Simulation summary

crystal  symmetry  case  method  remark  surface energy [J/m2]
AgCuCdSiTe4(101) surface  I-4  -  r²SCAN  -  0.32
CdAl4As4Se(11-20) surface  R3m  -  r²SCAN+rVV10  -  0.84
Rb2GeP2(010) surface  Ibam  -  r²SCAN+rVV10  -  0.26
La4SnTe3  Cmmm  (010) surface  r²SCAN  -  0.51
PdCu4(010) surface  Cmmm  -  r²SCAN  -  1.72
eta carbide (Fe2C)  -  (110) surface  r²SCAN  -  2.01
SrGa2O4(0001) surface  P63  -  r²SCAN  -  1.05
MoFe2 Laves phase(11-21) surface  -  -  r²SCAN  -  2.74
KVTeO6(0001) surface  P-31c  -  r²SCAN  -  0.33
Sr3(AsO4)2(0001) surface  R-3m  -  r²SCAN  -  0.69
CdBe2Se3(310) surface  Cmc21  -  r²SCAN+rVV10  -  0.56
Li2CuSn(221) surface  F-43m  -  r²SCAN  -  0.81
Ag5Te3(310) surface  I4/mcm  -  r²SCAN+rVV10  -  0.40
Hf2InN(10-13) surface  P63/mmc  -  r²SCAN  -  1.68
Suzuki-type Na6MgCl8(110) surface  -  -  r²SCAN  -  0.32
LiCuGe  P-6m2  (10-11) surface  r²SCAN  -  0.71
Ta2ReB2(100) surface  P4/mbm  -  r²SCAN  -  3.61
Ag2GeSeS2(110) surface  Cc  -  r²SCAN  -  0.27
Tl8S3Cl2(110) surface  C2/m  -  r²SCAN+rVV10  -  0.26
Tl3AsS3  R3m  (10-11) surface  r²SCAN+rVV10  -  0.27
Ta4N5(001) surface  I4/m  -  GGA-PBEsol  -  1.60
Ca2Ni2Cu(131) surface  Cmce  no spin  r²SCAN+rVV10  -  1.17
Cu2ZnGeTe2S2  P1  (100) surface  r²SCAN+rVV10  -  0.61
MgMo2O4(311) surface  Fd-3m  -  r²SCAN+U  may be polar  1.79